| Formula | Symmetry | Case | lab value | Theory | Remark | Result |
|---|---|---|---|---|---|---|
| Pt2Mo-type Ni$_{2}$V | - | -1.5% (100) biaxial strain, out-of-plane dimension fixed | - | MS2 | - | mean Fermi velocity 3.523 10⁵ m/s |
| NbKRb$_{2}$O$_{8}$ | No. 121 | - | - | DFT-PBEsol | without LO-TO splitting | highest zone-center phonon frequency 912 cm-1 |
| ordered Mg$_{0.2}$Zn$_{0.8}$O | No. 44 | +1.2% uniaxial strain parallel to [010] | - | PET-MAD-S 1.6 (machine-learned potential) | - | energy relative to the unstrained cell 0.616 meV/atom; uniaxial stress, positive in tension 1.349 GPa |
| WZ AlAs | - | (0001)-plane biaxial strain: +2% | - | PBE+D3(BJ) | - | lowest optical phonon at the zone centre (negative if imaginary) 68.13 cm⁻¹ |
| Pb2OTe | P-4m2 | - | - | rVV10 | without LO-TO splitting | highest zone-center phonon frequency 131 cm-1 |
| HfCuSrO$_{4}$ | No. 107 | 7.5 GPa | - | DFT-PBEsol | - | lattice constant a 3.717 Å; lattice constant c 11.76 Å; density 8.046 g/cm³; mean distance to the nearest neighbour 2.025 Å; shortest distance from O to its first shell of neighbours 1.859 Å; longest distance from O to its first shell of neighbours 2.070 Å |
| Ag$_{4}$AsF | No. 166 | 10 GPa | - | DFT-PBEsol | - | lattice constant a 4.616 Å; lattice constant c 14.90 Å; density 9.515 g/cm³; mean distance to the nearest neighbour 2.401 Å; shortest distance from As to its first shell of neighbours 2.559 Å; longest distance from As to its first shell of neighbours 2.676 Å |
| rock-salt CaS | Fm-3m | +1% uniaxial strain along [001] | unstrained CaS (NaCl type, Fm-3m): smallest direct gap = 5.34 eV (single crystal, 2 K, direct gap at X point) | GW (G0W0 from LDA) | - | calculated smallest direct gap 5.112 eV |
| AlYO$_{3}$ | No. 167 | uniaxially strained by -3.6% along [0001], zero transverse strain | - | DFT-PBEsol | - | calculated band gap 4.90 eV |
| CuNa$_{2}$F$_{4}$ | No. 14 | +1.5% (100) biaxial strain, out-of-plane dimension fixed | - | PET-OMat-S (machine-learned potential) | - | energy relative to the unstrained cell 1.845 meV/atom; mean in-plane stress, positive in tension 1.489 GPa |
| Mg7Ti | Fm-3m | - | - | WC | - | net magnetic moment 0.19 μB/atom |
| Ge2Sb4Se3Te5 | R3m | - | - | DFT (LDA) | - | volume 28.1 Å³/atom |